Calculated properties

1. orthorhombic In5AuPd6 in Immm, no. 71, Mössbauer hyperfine parameters of 197Au: DFT (r2SCAN) nuclear quadrupole splitting of Au -0.24 mm/s, EFG tensor eigenvalue V_zz for Au -2.24 ×10²¹ V/m², EFG asymmetry parameter η at the Au site 0.05
2. orthorhombic IrMnNi2O8 in Cmmm, no. 65, Mössbauer hyperfine parameters of 193Ir: DFT (r2SCAN) nuclear quadrupole splitting of Ir -3.46 mm/s, EFG tensor eigenvalue V_zz for Ir -22.4 ×10²¹ V/m², EFG asymmetry parameter η at the Ir site 0.10
3. PtAu2Zn2 in Cmmm, 197Au Mössbauer spectrum: DFT (r2SCAN) nuclear quadrupole splitting of Au -1.22 mm/s, EFG tensor eigenvalue V_zz for Au -10.5 ×10²¹ V/m², EFG asymmetry parameter η at the Au site 0.77
4. tetragonal In2AuLa in I4/mmm, no. 139, Mössbauer hyperfine parameters of 197Au: DFT (r2SCAN) nuclear quadrupole splitting of Au -0.31 mm/s, EFG tensor eigenvalue V_zz for Au -2.88 ×10²¹ V/m², EFG asymmetry parameter η at the Au site 0.00
5. rhombohedral IrAuSe2 in R-3m, no. 166, Mössbauer hyperfine parameters of 197Au: DFT (r2SCAN) nuclear quadrupole splitting of Au -4.52 mm/s, EFG tensor eigenvalue V_zz for Au -42.6 ×10²¹ V/m², EFG asymmetry parameter η at the Au site 0.00
6. MgIrZn in Imma, 193Ir Mössbauer spectrum: DFT (r2SCAN) nuclear quadrupole splitting of Ir -6.13 mm/s, EFG tensor eigenvalue V_zz for Ir -39.2 ×10²¹ V/m², EFG asymmetry parameter η at the Ir site 0.30
7. orthorhombic AuPt2ZnO6 in Cmmm, no. 65, Mössbauer hyperfine parameters of 197Au: DFT (r2SCAN) nuclear quadrupole splitting of Au 3.57 mm/s, EFG tensor eigenvalue V_zz for Au 33.4 ×10²¹ V/m², EFG asymmetry parameter η at the Au site 0.19
8. trigonal Ir2Fe in P-3m1, no. 164, Mössbauer hyperfine parameters of 193Ir: DFT (r2SCAN) nuclear quadrupole splitting of Ir -0.10 mm/s